Task: estimate the LC-ωPBE-D3(BJ)/SMD//B3LYP-D4 result for the aqueous cleavage of the Sn-O bond of Sn(OH)3-OSi(OH)3 (a cluster model of a silicate of Sn) by H2O2 (keeping its O-O bond) (3 further explicit waters, etchant at 1 mol/L, a path on which the metal first binds the new group) (remark: this method missed its lab check; includes the metal's uptake of water; the metal may hold too few waters; forms with a further bridge, which can be much lower, were left out).
Answer: ΔG of the product complex vs. separated reactants (25 °C) -12.6 kJ mol⁻¹

Q: What does HSE06 ΔSCF give for a Ga atom (bonded to 3 N at 1.88 to 1.89 Å; 0.0 Å from the defect's centre; 1.1 Å into the Al0.25Ga0.75N from the interface at the metal face (0001) of Al0.25Ga0.75N) at a Ga dangling bond (backed by three N) (charge +1; 1.1 Å into the Al0.25Ga0.75N from the interface at the metal face (0001) of Al0.25Ga0.75N) in a stack of Si3N4 on polar-face Al0.25Ga0.75N (remark: atoms' shifts narrowly missed their lab check; one small model of the interface)?
A: The ΔEB(Ga 2p) relative to the same atom in the defect-free system is 1.42 eV.

Task: estimate the transition-state theory with Eckart tunneling on r2SCAN-D4//ωB97X-D3(BJ) result for the gas-phase addition MoO2Br2 + SiH3N(CH3)2 → MoO(N(CH3)2)(SiH3O)Br2 (remark: not checked against measurements; may be far slower at low pressure).
Answer: log10(k∞/cm³ molecule⁻¹ s⁻¹) at 100 °C -18.5, log10(k∞/cm³ molecule⁻¹ s⁻¹) at 200 °C -18.1, log10(k∞/cm³ molecule⁻¹ s⁻¹) at 300 °C -17.8 and log10(k∞/cm³ molecule⁻¹ s⁻¹) at 400 °C -17.6

Q: What does ωB97X-D3(BJ) give for the transition state of the gas-phase silylation Rh(hfac)(CO)2 + SiHCl3 → Rh(SiCl3)(CO)2 + Hhfac (singlet path, step 2 of 2; Hhfac: hexafluoroacetylacetone (enol), hfac: hexafluoroacetylacetonate)?
A: The absolute frequency of the imaginary mode is 85 cm⁻¹, the r(Rh–H) for the extra bond linking the two reactants is 1.50 Å, the MBO of the extra Rh–H bond between the two reactants is 0.83 and the overall charge on the first reactant's atoms by Hirshfeld (stockholder) partitioning is 0.07 e.